## bare Ge(100), with buckled dimers (p(2×2)), band of the C-H stretch of CH3 bonded to N (the higher in wavenumber of 2 such; one mode per cell) at the reacting site after the step Hf(NEtMe)4 → Hf(NEtMe)3* + NEtMe*, 1.3 nm² cell
rev-vdW-DF2 results
remark: not checked against measurements; the product may have lower forms
infrared intensity (per cell, field normal to the surface): 2.9 km/mol

## a-Ta<sub>2</sub>O<sub>5</sub> surface, OH coverage 4.7 nm⁻², reaction O-H* + O-TiCl3* → (O)2TiCl2* + HCl (later ligand exchange; following O-H* + TiCl4 → O-TiCl3* + HCl; the grafted Ti is bonded to two O and one OH of the surface), 1.27 nm² surface cell
r²SCAN+rVV10 results
remark: not checked against measurements; may be largely strain; one patch of a glass that a learned potential made
reaction energy (to the separated products): 0.67 eV
reaction energy (to the adsorbed products, before desorption): 0.40 eV
desorption energy of the gaseous product: 0.27 eV

## C-type Sc<sub>2</sub>O<sub>3</sub>, Al dopant on a Sc site adjacent to an interstitial H atom, C1-symmetric defect with net charge +1
RPBE at r²SCAN's lattice results
bond length H-O (at the defect): 1.000 Å
distance H···O (to the nearest acceptor that the defect's H faces): 1.716 Å
mean distance from Al to 2 O neighbours (for the defect's Al): 1.922 Å

## HfZrO<sub>4</sub> (Pc), Y dopant on a Zr site adjacent to an O vacancy, polar orthorhombic phase, Hf and Zr in alternate (001) planes, charge +2, spin 1/2, on the O site with 1 Hf and 2 Zr at a mean 2.11 Å, about C1 symmetry, nucleus: Hf with 7 O at 2.05 to 2.22 Å, 2.14 Å from the atom with the most spin
r²SCAN on HSE06 geometries results
remark: the isotropic part lacks core polarization
isotropic ¹⁷⁷Hf hyperfine coupling a: -21.3 MHz
axial ¹⁷⁷Hf hyperfine coupling b (A∥ = a + 2b): 0.60 MHz

## RhO(hfac)* -> Rh(hfac)* + O* on the Rh(211) surface, hfac: hexafluoroacetylacetonate
harmonic transition-state theory on RPBE//rev-vdW-DF2 results
log10 of the forward rate constant in s⁻¹ (200 °C): 12.2
log10 of the forward rate constant in s⁻¹ (300 °C): 12.4
log10 of the forward rate constant in s⁻¹ (400 °C): 12.6
log10 of the backward rate constant in s⁻¹ (300 °C, per site at unit coverages): 8.9

## tetragonal IrO<sub>2</sub> (P4<sub>2</sub>/mnm), interstitial C atom, minimum-energy position, for CH<sub>4</sub> decomposing to dissolved C and free H<sub>2</sub>
RPBE on rescaled r²SCAN geometries results
remark: not checked against measurements
solution energy (without zero-point energy): 5.02 eV
solution energy (with zero-point energy from r2SCAN): 4.52 eV

## anatase TiO<sub>2</sub>/SnO<sub>2</sub> (100) superlattice, 3 and 1 cation planes in turn, stress-free, space group Pmma, the ideal anatase cell's axes
DFT-LDA results
remark: the same calculation in PBEsol on the r2SCAN+rVV10 structure missed its lab check
optical permittivity along a: 6.07
optical permittivity along b: 5.79
optical permittivity along c: 5.60

## indium gallium oxide (amorphous, 1 In per 5 Ga), Ga atom (bonded to 5 O; 3.94 Å from the defect) at an O vacancy holding one H (charge -1; as H on metal; the missing O was bonded to 1 In and 2 Ga; nearest metals Ga at 1.3 Å, Ga at 2.0 Å, In at 2.2 Å, Ga at 3.5 Å and Ga at 3.6 Å)
r²SCAN results
remark: not checked against measurements; a learned potential made the glass; metals trap two of the electrons, and in HSE06 such forms are almost never as stable as charge +1; without the cell's charged background, about 0.2 eV higher per unit of positive charge; with the core hole its sign may differ
initial-state Ga 1s binding-energy shift (relative to its element's mean in the defect-free film): -0.41 eV
initial-state Ga 1s binding-energy shift (relative to the same atom without the defect): -0.07 eV

## V_O near the orthorhombic HfO<sub>2</sub>(100)/amorphous SiO<sub>2</sub> interface, site in the amorphous SiO<sub>2</sub> film, 4.6 Å off interface 2, CN = 2 (Si)
HISS results
remark: one site in one model; a metastable level in HSE06; not converged with the cell's size; the same calculation in HSE06 missed its lab check
transition level above valence band of orthorhombic HfO2 (+2/+1): 4.18 eV

## rutile SnO<sub>2</sub>, Sb dopant on a Sn site, most stable configuration of each charge state
HSE results
remark: not checked against measurements
change in formation energy at a hydrostatic volume change of -1.5% (charge +1, Fermi level at the valence band top): -56 meV
change in formation energy at a hydrostatic volume change of +1.5% (charge +1, Fermi level at the valence band top): 53 meV
change in formation energy at -2% biaxial strain in the (001) plane (charge +1, Fermi level at the valence band top): -102 meV
change in formation energy at +2% biaxial strain in the (001) plane (charge +1, Fermi level at the valence band top): 69 meV
change in formation energy at -1% strain under uniaxial stress along [100] (charge +1, Fermi level at the valence band top): -11 meV
change in formation energy at +1% strain under uniaxial stress along [100] (charge +1, Fermi level at the valence band top): 7 meV

## ZnTe, Sb dopant on a Zn site, μ<sub>tot</sub>(q = +1) = 0 μB, μ<sub>tot</sub>(q = 0) = 1 μB
HSE results
remark: one vibration describes it poorly; from an extrapolated curve; such barriers missed their lab check, and real ones can be far lower
classical capture barrier from the configuration-coordinate curves (electron capture at charge +1): 0.01 eV

## InGaZnO4 (P2/m), Li on Zn's site next to Li on Zn's site, Ga and Zn ordered in rows, charge -1, spin 1/2, about Cs symmetry, nucleus: O with 2 Ga at 1.86 to 2.12 Å and 2 Zn at 2.03 Å, 2.67 Å from the atom with the most spin
HSE results
net p spin on the atom (in its PAW sphere): 0.037 electrons

## Ni3Si (Pm-3m), Sn migration by the vacancy mechanism, starting from Sn on Ni's site and a vacancy of Ni, whose lowest pair has Sn moved to Si's site, rich limits set by the pure elements or spontaneous vacancies, ignoring other compounds
r²SCAN results
remark: this method missed its lab check; an upper bound; diffusion in real samples may be far faster
activation energy of diffusion with equilibrium vacancies (Ni-rich): 2.29 eV
activation energy of diffusion with equilibrium vacancies (Si-rich): 1.71 eV

## Si<sub>0.5</sub>Ge<sub>0.5</sub>(100)-2×1:H (one per dimer atom) + O (13.1 per nm²), recoil ejection of H from the surface, H knocked outward at 0° to the surface normal, no atom higher, 1 H-O bond to the substrate, 1.22 nm² supercell at 0 K
r²SCAN molecular dynamics results
remark: not checked against measurements
threshold recoil energy: 6.64 eV
ratio of the threshold recoil energy to the frozen-atom removal energy: 1.27

## substrate-free film of 3 cation layers cut parallel to (0001) from a wurtzite-type GaN crystal (P63mc), 2×2 cell, adsorbates: OH⁻ (positive face) and H⁺ (negative face), coverage 3 per 35 Å² on each face
r²SCAN+rVV10 results
remark: the same calculation in HSE06 missed its lab check; sensitive to the arrangement of H; the k-mesh can miss a band edge
ionisation energy (from the bulk band edge, polarization's positive face): 4.95 eV

## cubic Y<sub>2</sub>O<sub>3</sub> (Ia-3), Si dopant on an Y site adjacent to an interstitial H atom, charge +1, spin 1/2, on the Y site with 6 O at a mean 2.28 Å, about C1 symmetry, nucleus: Y with 6 O at 2.22 to 2.34 Å, 3.57 Å from the atom with the most spin
DD-PBE0 on HSE06 geometries results
remark: this charge is never the stable one
net spin on the atom (in its Voronoi cell): 0.007 electrons